DFT results

Within r²SCAN, an O atom (bonded to 2 Ga and 1 Zn; 3.26 Å from the defect) at an O vacancy holding one H (charge +1; as H on metal; the missing O was bonded to 1 In, 1 Ga and 1 Zn; nearest metals Ga at 1.7 Å, Zn at 2.0 Å, In at 2.3 Å, Ga at 2.8 Å and Ga at 3.3 Å) in amorphous InGaZnO4 of low density (5.53 g/cm³) (remark: such values missed their lab check; a learned potential made the glass; includes a lasting rearrangement of the glass; the sign means little, as η is near 1) is found to have a quadrupole coupling C_Q of ¹⁷O of -4.50 MHz and a field-gradient asymmetry η of 0.93.